r2SCAN predicts that PbGaIO6 [P312] has an E_f of -1.11 eV per atom. MACE-MPA-0 (machine-learned potential) gives ScInCO [R-3m] a frequency of the lowest Γ-point optical mode (negative values denote imaginary frequencies) of 46.36 1/cm. rev-vdW-DF2 gives ZrSe2 [R-3m] ((0001) in-plane biaxial strain of -1.5%) an E_strained − E_unstrained of 4.839 meV atom⁻¹ and a mean biaxial stress (tension positive) of -1.859 GPa. EAM (force field) predicts that NiWTa [Ima2] has a cell volume per atom of 14.7 A^3/atom.